First-principles data

formula; symmetry; case; theory; volume per atom [Å³ per atom]
YScGaN3; P3m1; -1% biaxial strain in the (0001) plane; GGA-PBE; 11.8
monoclinic Ge2CO6; No. 5; -1.6% isotropic strain within the (001) plane; SevenNet-l3i5+D3(BJ) (machine-learned potential); 11.1
tetragonal NbZrCN; No. 123; at p = 8 GPa; PET-OMat-S (machine-learned potential); 11.5
tetragonal HfTi2Si2; No. 139; +2.4% isotropic strain within the (110) plane; PET-OMat-S (machine-learned potential); 17.0